Computed values

Li substituting for Al at the 180° domain wall on (10-10) in wurtzite AlN, IDB* (zigzag) domain wall, total defect charge q = -2, one per 185 Å² of wall area; PBEsol on r2SCAN+rVV10 geometries (remark: not checked against measurements; uncorrected for its images' field, which can attract the wall); defect–domain-wall binding energy (positive = attractive): 0.260 eV; abs(E_domain 1 − E_domain 2) of the defect: 0.000 eV
W dopant on the Hf site at the 180° (100) domain wall in orthorhombic Pca2_1 HfO2, opposite tetragonal pattern on the two sides of the wall, polar layers matched, in the +2 charge state, at (0, 0, 0) of the non-polar parent cell, 51 Å² wall area per defect; PBEsol on r2SCAN+rVV10 geometries (remark: not checked against measurements; uncorrected for its images' field, which can attract the wall); defect–domain-wall binding energy (positive = attractive): 0.160 eV; abs(E_domain 1 − E_domain 2) of the defect: 0.003 eV
interstitial proton attached to O at the 180° domain wall lying in the (110) plane of the polar o-phase (Pca2₁) of Hf0.5Zr0.5O2, tetragonal pattern reversed, polar layers in registry, cation order in alternating planes along c, q = +1, defect at (0.25, 0.75, 0.25) in fractional coordinates of the non-polar parent cell, CN = 3 O site, 74 Å² of wall per defect; r2SCAN on r2SCAN+rVV10 geometries (remark: not checked against measurements; uncorrected for its images' field, which can attract the wall); defect–domain-wall binding energy (positive = attractive): 0.149 eV; abs(E_domain 1 − E_domain 2) of the defect: 0.000 eV
Al in place of Hf at the 180° domain wall on (010) in polar orthorhombic (Pca21) HfO2, with the tetragonal pattern kept and the polar layers in register, at -2% biaxial strain across the polar axis, charge -1, defect at (0, 0, 0) of the non-polar parent's cell, one defect per 52 Å² of wall; PBEsol on r2SCAN+rVV10 geometries (remark: not checked against measurements; the wall slides freely from some places; the wall is held partway through a step, so it depends on the defects' spacing; uncorrected for its images' field, which can attract the wall); defect–domain-wall binding energy (positive = attractive): 0.239 eV
Gd dopant on the Zr site at the 180° (100) domain wall in orthorhombic Pca2_1 ZrO2, tetragonal order retained and polar layers in registry across the DW, defect charge -1, site (0, 0, 0) of the nonpolar reference cell, 1 defect/51 Å² of DW; r2SCAN on r2SCAN+rVV10 geometries (remark: not checked against measurements; the fixed cell favours places midway through a step; uncorrected for its images' field, which can attract the wall); defect–domain-wall binding energy (positive = attractive): 0.086 eV
Y in place of Zn at the 180° domain wall on (21-30) in wurtzite ZnO, an IDB* with a kink every 2½ cells, whose step moves those kinks, charge +1, one defect per 89 Å² of wall; HSE06 on r2SCAN+rVV10 geometries (remark: not checked against measurements; uncorrected for its images' field, which can attract the wall); defect–domain-wall binding energy (positive = attractive): 0.112 eV; abs(E_domain 1 − E_domain 2) of the defect: 0.001 eV
N-doped tetragonal PbTiO3 (N on the O site at a head-to-tail 90° (101) domain wall), net defect charge -1, site x = 0, y = 0.5, z = 0.5 in the nonpolar parent's cell, 89 Å² of domain boundary per defect; LDA on r2SCAN+rVV10 geometries (remark: not checked against measurements; the periodic cell distorts the wall's potential step; uncorrected for its images' field, which can attract the wall); defect–domain-wall binding energy (positive = attractive): 0.093 eV; abs(E_domain 1 − E_domain 2) of the defect: 0.074 eV
Ce dopant on the Hf site at the 180° (100) domain wall in orthorhombic Pca2_1 HfO2, opposite tetragonal pattern on the two sides of the wall, polar layers matched, in the 0 charge state, at (0, 0, 0) of the non-polar parent cell, 51 Å² wall area per defect; PBEsol on r2SCAN+rVV10 geometries (remark: not checked against measurements); defect–domain-wall binding energy (positive = attractive): 0.247 eV; abs(E_domain 1 − E_domain 2) of the defect: 0.003 eV